First-principles data

Compound, Space group, System, Functional, "Static permittivity, as AMSET was given it", Polar phonon's effective energy [meV]
GaSiO2N, C2/m, "temperature: 300, bands: hse06, carriers: electrons, doping: 19", phonons at Γ and the response to a field (r2SCAN), 10.1, 89
Th3P4-type Th3Sb4, -, "temperature: 600, bands: hse06, carriers: holes, doping: 19", phonons at Γ and the response to a field (r2SCAN), 36.5, 19
Zn2AuAlTe4 (zinc gold aluminum telluride), I-42m, "temperature: 600, bands: hse06, carriers: holes, doping: 19", phonons at Γ and the response to a field (r2SCAN), 11.7, 21
SbP, Pnma, "temperature: 600, bands: hse06, carriers: electrons, doping: 19", phonons at Γ and the response to a field (r2SCAN+rVV10), 20.1, 34
GaGe2SbTe6, R3, "temperature: 600, bands: hse06, carriers: electrons, doping: 19", phonons at Γ and the response to a field (r2SCAN+rVV10), 31.0, 16
MgCdTe4 (magnesium cadmium telluride), R-3, "temperature: 900, bands: hse06, carriers: electrons, doping: 19", phonons at Γ and the response to a field (r2SCAN+rVV10), 16.5, 17
Ba2AgP (barium silver phosphide), Fm-3m, "temperature: 600, bands: hse06, carriers: holes, doping: 19", phonons at Γ and the response to a field (r2SCAN+rVV10), 43.6, 25
InAlP2 (indium aluminum phosphide), I-42d, "temperature: 300, bands: hse06, carriers: electrons, doping: 19", phonons at Γ and the response to a field (r2SCAN+rVV10), 10.9, 45
MgHgTe2 (magnesium mercury telluride), R3m, -, phonons at Γ and the response to a field (r2SCAN+rVV10), 13.3, 15
AgScTe2 (silver scandium telluride), C2/m, -, phonons at Γ and the response to a field (r2SCAN), 18.0, 25
Cu2HgSiTeS3, Cm, -, phonons at Γ and the response to a field (r2SCAN), 15.6, 15
CuTeCl5, P-1, -, phonons at Γ and the response to a field (r2SCAN+U+rVV10), 11.0, 28